With r²SCAN, we obtain for brittle cleavage parallel to the (0001) crystallographic plane of hexagonal Cd (cadmium) [P63/mmc] (cut between atomic planes 2.90 Å apart) a traction at a rigid opening displacement of 1.05 Å of 2.85 GPa, a traction at a rigid opening displacement of 1.4 Å of 2.26 GPa, a traction at a rigid opening displacement of 1.9 Å of 1.44 GPa, a traction at a rigid opening displacement of 2.6 Å of 0.67 GPa and a traction at a rigid opening displacement of 3.6 Å of 0.20 GPa.

Calculations on cleavage fracture on a (0001) plane decorated with Ag_Ru substitutional defects in hexagonal Ru (ruthenium) [P63/mmc] (3.95 Ag per nm² or 1 per 4 primitive cells of the plane, neutral cell, cut between atomic planes 2.13 Å apart) with r²SCAN yield a traction at a rigid opening displacement of 2.2 Å of 6.32 GPa.

Calculations on (0001) cleavage through a layer of interstitial F in hexagonal Co (cobalt) [P63/mmc] (4.78 F per nm² or 1 per 4 primitive cells of the plane, neutral cell, cut between atomic planes 1.98 Å apart) with PBEsol yield a traction at a rigid opening displacement of 2.2 Å of 2.20 GPa.

Calculations on brittle cleavage parallel to the (010) crystallographic plane of orthorhombic TiSi (titanium monosilicide) [Pnma] (FeB-type structure, axes b < c < a, cut between atomic planes 1.82 Å apart, with Ti and Si outermost on both sides) with r²SCAN yield a traction at a rigid opening displacement of 1.4 Å of 14.0 GPa, a traction at a rigid opening displacement of 1.9 Å of 6.68 GPa, a traction at a rigid opening displacement of 2.6 Å of 2.73 GPa and a traction at a rigid opening displacement of 3.6 Å of 0.80 GPa.

Calculations on brittle cleavage parallel to the (01-11) crystallographic plane of rhombohedral Al2O3 (alumina) [R-3c] (corundum-type structure, a corrugated cut whose sides interlock by 0.44 Å, with O outermost on both sides) with r²SCAN (remark: this cut was chosen for its relaxed work, and a flat one may break fewer bonds) yield a traction at a rigid opening displacement of 1.4 Å of 21.4 GPa, a traction at a rigid opening displacement of 1.9 Å of 11.0 GPa, a traction at a rigid opening displacement of 2.6 Å of 4.20 GPa and a traction at a rigid opening displacement of 3.6 Å of 1.04 GPa.

Calculations on brittle cleavage parallel to the (211) crystallographic plane of cubic SrO (strontium oxide) [Fm-3m] (cut between atomic planes 1.05 Å apart, with Sr and O outermost on both sides) with r²SCAN yield a traction at a rigid opening displacement of 1.05 Å of 22.5 GPa, a traction at a rigid opening displacement of 1.4 Å of 19.8 GPa, a traction at a rigid opening displacement of 1.9 Å of 14.7 GPa, a traction at a rigid opening displacement of 2.6 Å of 8.66 GPa and a traction at a rigid opening displacement of 3.6 Å of 3.22 GPa.